{"formula": "Ti2S2SeTe", "sg": "P3m1", "xc": "rVV10", "energy of formation [eV/atom]": -1.1}
{"formula": "CsLaSeTe", "sg": "R3m", "xc": "PET-OMAD-S (machine-learned potential)", "energy of formation [eV/atom]": -1.5}
{"formula": "TaTi2S5Se", "sg": "P3m1", "xc": "HSE06+D3(BJ)", "energy of formation [eV/atom]": -1.3}
{"formula": "TiZrSi2", "sg": "No. 31", "xc": "r²SCAN", "energy of formation [eV/atom]": -0.9}
{"formula": "PbSnGe4", "sg": "No. 44", "xc": "vdW-DF-cx", "energy of formation [eV/atom]": 0.1}
{"formula": "K2MgZnF6", "sg": "Fm-3m", "xc": "DFT-LDA", "remark": "doubtful: it includes the strain energy of another functional's geometry", "energy of formation [eV/atom]": -3.1}
{"formula": "SrAlSn3", "sg": "I4mm", "xc": "PET-OMAD-S (machine-learned potential)", "remark": "doubtful: this method may have relaxed the cell to another structure than the given one", "energy of formation [eV/atom]": -0.3}
{"formula": "Ti3VC2N2", "sg": "P4mm", "xc": "RPA@r2SCAN", "energy of formation [eV/atom]": -1.2}
{"formula": "Mo2NbC2", "sg": "No. 166", "xc": "r2SCAN+SOC", "energy of formation [eV/atom]": -0.3}
{"formula": "ScTaP2", "sg": "I41/amd", "xc": "HSE", "remark": "doubtful: it includes the strain energy of another functional's geometry", "energy of formation [eV/atom]": -1.1}
{"formula": "MgBaSbF", "sg": "No. 129", "xc": "WC", "remark": "doubtful: it includes the strain energy of another functional's geometry", "energy of formation [eV/atom]": -2.0}
{"formula": "Li2LaGaO4", "sg": "I-42m", "xc": "HSE", "energy of formation [eV/atom]": -2.5}
{"formula": "RuMo", "sg": "No. 59", "xc": "HSE", "remark": "doubtful: it includes the strain energy of another functional's geometry", "energy of formation [eV/atom]": 0.2}
{"formula": "Al2Zn2MgCa", "sg": "No. 164", "xc": "PBEsol+D3(BJ)", "energy of formation [eV/atom]": -0.2}
{"formula": "K6B2AsP3", "sg": "No. 1", "xc": "PBEsol+D3(BJ)", "remark": "doubtful: it includes the strain energy of another functional's geometry", "energy of formation [eV/atom]": -0.4}
{"formula": "AlGaHgSc", "sg": "No. 47", "xc": "r²SCAN", "energy of formation [eV/atom]": -0.4}
{"formula": "AlGa2In", "sg": "No. 123", "xc": "HSE", "remark": "doubtful: it relaxed to a cell whose proportions differ from the given one's by over 8%", "energy of formation [eV/atom]": 0.1}
{"formula": "Pt2SnS2Se4", "sg": "No. 12", "xc": "HSE06+D3(BJ)", "energy of formation [eV/atom]": -0.5}
{"formula": "InLaS2", "sg": "No. 160", "xc": "HSE", "energy of formation [eV/atom]": -1.5}
{"formula": "Al4Ga2N5P", "sg": "No. 156", "xc": "DFT-LDA", "energy of formation [eV/atom]": -1.1}
{"formula": "chalcopyrite BeSiN2", "sg": "No. 122", "xc": "MS-B86bl", "energy of formation [eV/atom]": -1.1}
{"formula": "SnTiBa2O6", "sg": "No. 38", "xc": "SevenNet-l3i5 (machine-learned potential)", "energy of formation [eV/atom]": -2.6}
{"formula": "In3AlAg4Mg2Sr2", "sg": "No. 8", "xc": "r²SCAN", "energy of formation [eV/atom]": -0.3}
{"formula": "Sn2Rh3Y", "sg": "No. 183", "xc": "GGA-PBEsol", "energy of formation [eV/atom]": -0.7}